| Formula | Space group | System | Theory | Computed band gap [eV] |
|---|---|---|---|---|
| ordered CuScSe₀.₅S₀.₅Te | No. 5 | - | r2SCAN meta-GGA | 0.00 |
| ZrMo₂SiC₄ | No. 156 | (101̄0) in-plane biaxial strain of +1%, no out-of-plane cell relaxation | HSE06 hybrid DFT | 0.00 |